Relaxed structures from a DFT study of these cases:
- Br in place of one Ni atom 1.7 Å below the ferromagnetic Ni(100) surface
- Br in place of one Ni atom 3.4 Å below the ferromagnetic Ni(100) surface
- Br in place of one Ni atom 5.2 Å below the ferromagnetic Ni(100) surface

They can include metastable forms, forms that only their symmetry keeps from distorting, and reference structures, such as a clean host or a free molecule. Many lattices were held, and may come from another functional. Learned potentials proposed many of the starting structures, and made any amorphous part.

A slab (1 Br and 62 Ni atoms, net moment 38.5 μB), relaxed in rev-vdW-DF2 with the first 18 atoms held:
63
Lattice="7.4071 0 0 0 7.4071 0 0 0 24" pbc="T T F"
Ni 0 0 5.5
Ni 2.469 0 5.5
Ni 4.938 0 5.5
Ni 0 2.469 5.5
Ni 2.469 2.469 5.5
Ni 4.938 2.469 5.5
Ni 0 4.938 5.5
Ni 2.469 4.938 5.5
Ni 4.938 4.938 5.5
Ni 1.234 1.234 7.246
Ni 3.704 1.234 7.246
Ni 6.173 1.234 7.246
Ni 1.234 3.704 7.246
Ni 3.704 3.704 7.246
Ni 6.173 3.704 7.246
Ni 1.234 6.173 7.246
Ni 3.704 6.173 7.246
Ni 6.173 6.173 7.246
Ni 0 0 8.999
Ni 4.939 -0.001 8.999
Ni 0.001 2.47 9.001
Ni 2.468 2.47 9
Ni 4.939 2.469 8.999
Ni 0 4.938 9
Ni 2.467 4.937 9.001
Ni 4.938 4.938 8.999
Ni 2.468 7.406 8.999
Ni 1.234 1.233 10.747
Ni 3.704 1.234 10.744
Ni 6.173 1.234 10.747
Ni 3.705 3.704 10.747
Ni 6.17 3.702 10.749
Ni 1.236 6.175 10.749
Ni 3.704 6.172 10.747
Ni 6.171 6.174 10.749
Ni 1.234 3.704 10.759
Ni 2.474 0.002 12.497
Ni 2.472 2.466 12.493
Ni 4.937 2.464 12.496
Ni 7.402 2.467 12.498
Ni 2.471 4.944 12.498
Ni 4.941 4.938 12.501
Ni 7.403 4.942 12.494
Ni 0 7.404 12.501
Ni 4.939 7.406 12.501
Ni 1.24 1.236 14.244
Ni 3.714 1.225 14.246
Ni 1.242 3.697 14.236
Ni 3.703 3.699 14.243
Ni 6.149 1.21 14.259
Ni 6.159 3.687 14.253
Ni 1.251 6.186 14.253
Ni 3.728 6.196 14.259
Ni 6.157 6.187 14.263
Ni 7.397 2.465 15.911
Ni 0.004 4.935 15.912
Ni 2.473 4.949 15.911
Ni 4.941 4.934 15.91
Ni 0.004 7.404 15.911
Ni 2.423 2.516 15.973
Ni 4.965 2.467 15.978
Ni 2.47 7.381 15.979
Br 3.655 1.283 17.622

A slab (1 Br and 62 Ni atoms, net moment 38.5 μB), relaxed in rev-vdW-DF2 with the first 18 atoms held:
63
Lattice="7.4071 0 0 0 7.4071 0 0 0 24" pbc="T T F"
Ni 0 0 5.5
Ni 2.469 0 5.5
Ni 4.938 0 5.5
Ni 0 2.469 5.5
Ni 2.469 2.469 5.5
Ni 4.938 2.469 5.5
Ni 0 4.938 5.5
Ni 2.469 4.938 5.5
Ni 4.938 4.938 5.5
Ni 1.234 1.234 7.246
Ni 3.704 1.234 7.246
Ni 6.173 1.234 7.246
Ni 1.234 3.704 7.246
Ni 3.704 3.704 7.246
Ni 6.173 3.704 7.246
Ni 1.234 6.173 7.246
Ni 3.704 6.173 7.246
Ni 6.173 6.173 7.246
Ni 0 0 8.998
Ni 2.469 -0.001 8.998
Ni 4.938 0 8.998
Ni -0.001 2.469 8.998
Ni 2.469 2.469 9.01
Ni 4.938 2.469 8.998
Ni 0 4.938 8.998
Ni 2.469 4.938 8.998
Ni 4.938 4.938 8.998
Ni 1.23 1.23 10.748
Ni 3.708 1.23 10.748
Ni 6.172 1.233 10.748
Ni 1.23 3.708 10.748
Ni 3.708 3.708 10.748
Ni 6.172 3.705 10.748
Ni 1.233 6.172 10.748
Ni 3.705 6.172 10.748
Ni 6.172 6.172 10.748
Ni 2.469 2.469 12.481
Ni 4.939 2.469 12.488
Ni 7.405 2.468 12.488
Ni 2.469 4.939 12.488
Ni 4.956 4.956 12.504
Ni 7.388 4.956 12.504
Ni 2.468 7.405 12.488
Ni 4.956 7.388 12.504
Ni 7.388 7.388 12.504
Ni 1.221 1.221 14.227
Ni 3.716 1.221 14.227
Ni 6.172 1.203 14.22
Ni 1.221 3.716 14.227
Ni 3.716 3.716 14.227
Ni 6.172 3.733 14.22
Ni 1.203 6.172 14.22
Ni 3.733 6.172 14.22
Ni 0.017 0.017 15.916
Ni 4.918 0.018 15.916
Ni 2.468 2.468 15.892
Ni 4.946 2.468 15.894
Ni 7.398 2.468 15.894
Ni 0.018 4.918 15.917
Ni 2.468 4.946 15.894
Ni 4.918 4.918 15.917
Ni 2.468 7.398 15.894
Br 6.171 6.171 17.591

A slab (1 Br and 62 Ni atoms, net moment 37.5 μB), relaxed in rev-vdW-DF2 with the first 18 atoms held:
63
Lattice="7.4071 0 0 0 7.4071 0 0 0 24" pbc="T T F"
Ni 0 0 5.5
Ni 2.469 0 5.5
Ni 4.938 0 5.5
Ni 0 2.469 5.5
Ni 2.469 2.469 5.5
Ni 4.938 2.469 5.5
Ni 0 4.938 5.5
Ni 2.469 4.938 5.5
Ni 4.938 4.938 5.5
Ni 1.234 1.234 7.246
Ni 3.704 1.234 7.246
Ni 6.173 1.234 7.246
Ni 1.234 3.704 7.246
Ni 3.704 3.704 7.246
Ni 6.173 3.704 7.246
Ni 1.234 6.173 7.246
Ni 3.704 6.173 7.246
Ni 6.173 6.173 7.246
Ni -0.001 0 9
Ni 4.939 -0.001 9
Ni 2.469 2.469 9.007
Ni 4.939 2.469 8.999
Ni 7.406 2.469 8.999
Ni -0.001 4.939 9
Ni 2.469 4.939 8.999
Ni 4.938 4.939 9
Ni 2.469 7.406 8.999
Ni 1.235 1.235 10.749
Ni 3.704 1.235 10.748
Ni 6.172 1.235 10.75
Ni 1.235 3.704 10.749
Ni 3.704 3.704 10.748
Ni 6.172 3.703 10.749
Ni 1.235 6.173 10.75
Ni 3.703 6.172 10.749
Ni 6.172 6.173 10.756
Ni 2.469 2.469 12.492
Ni 4.942 2.469 12.499
Ni 7.403 2.469 12.499
Ni 2.469 4.942 12.499
Ni 4.942 4.943 12.487
Ni 7.403 4.942 12.488
Ni 2.469 7.403 12.499
Ni 4.942 7.403 12.488
Ni 7.403 7.403 12.488
Ni 1.232 1.232 14.236
Ni 3.707 1.232 14.237
Ni 6.173 1.232 14.245
Ni 1.232 3.706 14.236
Ni 3.706 3.707 14.236
Ni 6.173 3.708 14.244
Ni 1.23 6.172 14.244
Ni 3.705 6.173 14.245
Br 6.162 6.177 15.25
Ni 4.957 2.472 15.938
Ni 7.395 2.469 15.938
Ni 2.464 4.953 15.939
Ni 2.467 7.391 15.939
Ni 2.472 2.469 15.963
Ni 0.215 0.215 16.199
Ni 4.717 0.223 16.207
Ni 0.21 4.725 16.196
Ni 4.717 4.721 16.203

A slab (1 Br and 62 Ni atoms, net moment 37.7 μB), relaxed in rev-vdW-DF2 with the first 18 atoms held:
63
Lattice="7.4071 0 0 0 7.4071 0 0 0 24" pbc="T T F"
Ni 0 0 5.5
Ni 2.469 0 5.5
Ni 4.938 0 5.5
Ni 0 2.469 5.5
Ni 2.469 2.469 5.5
Ni 4.938 2.469 5.5
Ni 0 4.938 5.5
Ni 2.469 4.938 5.5
Ni 4.938 4.938 5.5
Ni 1.234 1.234 7.246
Ni 3.704 1.234 7.246
Ni 6.173 1.234 7.246
Ni 1.234 3.704 7.246
Ni 3.704 3.704 7.246
Ni 6.173 3.704 7.246
Ni 1.234 6.173 7.246
Ni 3.704 6.173 7.246
Ni 6.173 6.173 7.246
Ni 0 0 9.008
Ni 2.476 0 9.002
Ni 4.931 0 9.002
Ni 0 2.476 9.002
Ni 2.477 2.477 9.002
Ni 4.93 2.477 9.002
Ni 0 4.931 9.002
Ni 2.477 4.93 9.002
Ni 4.93 4.93 9.002
Ni 1.272 1.272 10.726
Ni 6.135 1.273 10.726
Ni 1.272 6.136 10.726
Ni 6.135 6.135 10.726
Ni 3.703 1.238 10.778
Ni 1.238 3.703 10.778
Ni 3.704 3.704 10.788
Ni 6.169 3.703 10.777
Ni 3.703 6.169 10.777
Br 7.402 7.403 12.521
Ni 2.516 0 12.57
Ni 4.889 0 12.57
Ni 0 2.516 12.57
Ni 2.471 2.471 12.568
Ni 4.936 2.472 12.568
Ni 0 4.89 12.57
Ni 2.471 4.936 12.568
Ni 4.935 4.936 12.568
Ni 3.703 3.704 14.349
Ni 3.703 1.237 14.365
Ni 1.267 1.268 14.419
Ni 6.139 1.268 14.42
Ni 1.237 3.704 14.365
Ni 6.17 3.704 14.365
Ni 1.268 6.14 14.42
Ni 6.139 6.14 14.42
Ni 3.703 6.17 14.365
Ni -0.001 0.001 16.061
Ni 2.482 0.001 16.079
Ni 4.923 0.001 16.079
Ni -0.001 2.483 16.079
Ni 2.482 2.483 16.079
Ni 4.923 2.483 16.079
Ni -0.001 4.925 16.079
Ni 2.482 4.924 16.08
Ni 4.923 4.924 16.08

A slab (1 Br and 62 Ni atoms, net moment 37.3 μB), relaxed in rev-vdW-DF2 with the first 18 atoms held:
63
Lattice="7.4071 0 0 0 7.4071 0 0 0 24" pbc="T T F"
Ni 0 0 5.5
Ni 2.469 0 5.5
Ni 4.938 0 5.5
Ni 0 2.469 5.5
Ni 2.469 2.469 5.5
Ni 4.938 2.469 5.5
Ni 0 4.938 5.5
Ni 2.469 4.938 5.5
Ni 4.938 4.938 5.5
Ni 1.234 1.234 7.246
Ni 3.704 1.234 7.246
Ni 6.173 1.234 7.246
Ni 1.234 3.704 7.246
Ni 3.704 3.704 7.246
Ni 6.173 3.704 7.246
Ni 1.234 6.173 7.246
Ni 3.704 6.173 7.246
Ni 6.173 6.173 7.246
Ni 2.504 0.034 8.975
Ni 4.938 0.003 9.017
Ni 7.373 0.034 8.974
Ni 2.472 2.469 9.017
Ni 4.938 2.469 9.024
Ni 7.404 2.469 9.017
Ni 2.504 4.903 8.975
Ni 4.938 4.935 9.017
Ni 7.373 4.903 8.974
Ni 3.708 1.238 10.801
Ni 6.169 1.238 10.801
Ni 1.235 1.281 10.804
Ni 1.234 3.656 10.804
Ni 3.708 3.7 10.801
Ni 6.169 3.699 10.801
Br 1.234 6.172 10.814
Ni 3.751 6.173 10.804
Ni 6.125 6.172 10.804
Ni 2.507 0.037 12.635
Ni 4.939 0.005 12.588
Ni 7.37 0.038 12.635
Ni 2.475 2.468 12.588
Ni 4.939 2.469 12.577
Ni 7.402 2.468 12.588
Ni 2.508 4.899 12.635
Ni 4.939 4.932 12.588
Ni 7.37 4.899 12.635
Ni 1.235 1.242 14.363
Ni 3.712 1.242 14.372
Ni 6.165 1.242 14.372
Ni 1.235 3.695 14.364
Ni 3.713 3.694 14.373
Ni 6.165 3.695 14.372
Ni 1.235 6.172 14.354
Ni 3.712 6.172 14.364
Ni 6.165 6.172 14.363
Ni 0.002 4.938 16.048
Ni 2.469 4.938 16.049
Ni 0.001 7.406 16.048
Ni 2.469 7.405 16.048
Ni 0.003 2.468 16.061
Ni 2.467 2.468 16.061
Ni 4.939 2.468 16.068
Ni 4.939 4.94 16.061
Ni 4.939 7.404 16.061
